Compound & Symmetry & Theory & Remark & E_mix (ref. Zr2Pt2AlBi and Hf2Pt2AlBi, both I-42d) [meV atom⁻¹] \\
\hline
HfZr3Pt4Al2Bi2 & C2 & HSE06 & doubtful: it includes the strain energy of another functional's geometry & -0.229 \\